Simulation summary

| Formula | Space group | Case | Theory | Result |
|---|---|---|---|---|
| C2H2N6O4 | P21/c | at 2 GPa | r2SCAN+rVV10 | calculated minimum direct energy gap 3.315 eV |
| HgZn3S2Se2 | R3m | +2% biaxial strain in the (0001) plane, other dimensions held | HSE06 | calculated minimum direct energy gap 1.123 eV; ΔE vs. the undeformed cell 7.226 meV per atom; avg. in-plane stress (+ = tension) 2.601 GPa |
| BaO$_3$Sr$_3$ | Imm2, #44 | -0.5% biaxial strain parallel to (001) | HSE06 | calculated minimum direct energy gap 0.672 eV |
| C$_7$H$_8$Se | P2$_1$, #4 | pressurized to 2 GPa | r2SCAN+D3(BJ) | calculated minimum direct energy gap 3.142 eV |
| CF4 | C2/c | - | LDA | calculated minimum direct energy gap 9.249 eV |
| Ag$_2$AlS$_2$ScTe$_2$ | C2, #5 | - | GW (G0W0 from HSE06) | calculated minimum direct energy gap 2.606 eV |
| Pb6SSeTe4 | Cm | biaxial ε_∥ = -2%, (100) plane | HSE06 | calculated minimum direct energy gap 0.898 eV; ΔE vs. the undeformed cell 8.282 meV per atom; avg. in-plane stress (+ = tension) -2.170 GPa |
| S$_5$SeZr$_3$ | R3, #146 | - | GW (G0W0 from r2SCAN) | calculated minimum direct energy gap 2.306 eV |